Calculated properties

* trigonal Re2 Ta1 (P-3m1): r2SCAN volume 16 Å3/atom
* orthorhombic Al1 Ti3 Zn1 (Cmmm): r2SCAN volume 16 Å3/atom